Simulation summary

Crystal & System & Method & Remark & log10 of the uptake rate on TiSi$_2$(001) over that on SiO$_2$ at 150 °C & log10 of the uptake rate on TiSi$_2$(001) over that on SiO$_2$ at 250 °C & log10 of the uptake rate on TiSi$_2$(001) over that on SiO$_2$ at 350 °C \\
\hline
clean C54 TiSi$_2$(001) versus amorphous SiO$_2$ with 4.1 OH groups per nm² & initial uptake of bis(2,4-dimethylpentadienyl)ruthenium with no inhibitor, precursor at 10 Pa & transition-state theory on rev-vdW-DF2//r²SCAN+rVV10 (no better than guessing on published processes) & this method missed its lab check on sticking probabilities; first steps on ideal surfaces, not a film's selectivity; one patch of a glass that a learned potential made; the slab has a lower form; this approach missed its lab check on selectivity; uptake on SiO2 is rough; uptake on TiSi2(001) may be too high & 9.5 & 8.4 & 7.9 \\